- Hg2SnBr6, two-dimensional crystal: PBE+D3(BJ) VBM depth below vacuum 6.6 eV
- zirconium disulphide (ZrS2), two-dimensional crystal: r2SCAN VBM depth below vacuum 6.8 eV
- InCr2FeO4I4, sheet: r²SCAN+rVV10 (remark: not the ground state) VBM depth below vacuum 5.4 eV
- BN, sheet, +2% biaxial strain in its plane: PBE VBM depth below vacuum 5.9 eV
- InS, sheet: PBEsol VBM depth below vacuum 6.4 eV
- ordered Sn0.5Ge0.5S0.75Te0.25, two-dimensional crystal: rev-vdW-DF2 (remark: doubtful) VBM depth below vacuum 4.8 eV
- elemental bismuth (Bi), two-dimensional crystal: PBEsol VBM depth below vacuum 4.1 eV
- MgZnCl4, sheet: PBEsol VBM depth below vacuum 8.0 eV
- YInTe2Cl2, two-dimensional crystal, +2.4% biaxial strain in its plane: revPBE (remark: doubtful) VBM depth below vacuum 5.8 eV
- SnGeBi4Se4Te4, sheet: PBEsol (remark: doubtful) VBM depth below vacuum 4.9 eV
- ordered WS1.5Se0.5, two-dimensional crystal, +1% uniaxial strain in its plane, at right angles to a shortest lattice vector: optB88-vdW (remark: doubtful) VBM depth below vacuum 5.6 eV
- Cd2AsBr, two-dimensional crystal, +0.8% uniaxial strain in its plane, at right angles to a shortest lattice vector: r2SCAN (remark: doubtful: the result may owe much to the strain of another method's geometry) VBM depth below vacuum 4.5 eV
- WMo2S6, two-dimensional crystal, +2.4% biaxial strain in its plane: PBE VBM depth below vacuum 5.7 eV
- ordered In0.5Ga0.5Te, two-dimensional crystal: LDA (remark: doubtful) VBM depth below vacuum 5.5 eV
- Bi3SbS6, two-dimensional crystal: PW91 (remark: doubtful) VBM depth below vacuum 6.1 eV
- SnSe2, sheet: r2SCAN VBM depth below vacuum 6.4 eV
- stannic sulfide (SnS2), two-dimensional crystal: r2SCAN VBM depth below vacuum 7.1 eV
- tungsten(IV) telluride (WTe2), two-dimensional crystal, +2% biaxial strain in its plane: HSE06@PBE VBM depth below vacuum 4.8 eV
- Ge2In2S5, two-dimensional crystal: WC VBM depth below vacuum 5.9 eV
- SnGeRhVTe6, two-dimensional crystal: HSE06 (remark: doubtful) VBM depth below vacuum 5.2 eV
- AsSbSe2Te, sheet: PBE (remark: doubtful) VBM depth below vacuum 5.5 eV
- HfSnS4, two-dimensional crystal, on the lattice of TiSnS4: PBE VBM depth below vacuum 6.4 eV
- AgBiPCl, two-dimensional crystal, -1% biaxial strain in its plane: HSEsol (remark: doubtful) VBM depth below vacuum 4.4 eV
- antimony(III) sulfide (Sb2S3), two-dimensional crystal, -0.8% uniaxial strain along a shortest lattice vector: BLYP VBM depth below vacuum 5.7 eV